DFT results

Task: estimate the vdW-DF-cx result for WMoS8 in Amm2, #38.
Answer: formation energy -0.5 eV per atom

Task: estimate the DFT-r2SCAN result for the (011) face of ScTeS in P-1, #2.
Answer: VBM depth below vacuum 5.6 eV

Q: What does r2SCAN+rVV10 give for the (001) face of YTe3 in I41/amd, #141?
A: The surface energy per unit area is 0.2 J m⁻².

Task: estimate the HSE06 with spin-orbit coupling result for Tl2O in P63mc, #186.
Answer: conduction-band-edge spin splitting calculated with HSE06 0.000 meV, HSE06 band-gap energy (SOC included) 1.06 eV, VBM spin splitting (HSE06) 8 meV, HSE06 k-linear spin-splitting coefficient at the CBM 0.00 eV Å, direct–fundamental bandgap difference ΔEg in HSE06 with SOC 0.09 eV and ΔE_valley (VBM, HSE06) 0.000 meV